DFT results

Q: What does hybrid DFT (HSE06) give for Cu4PbGeS4Se2 (Cm) (remark: doubtful: it includes the strain energy of another functional's geometry)?
A: The energy of mixing from Cu2GeS2Se and Cu2PbS2Se in the Imm2 structure is -5.111 meV/atom.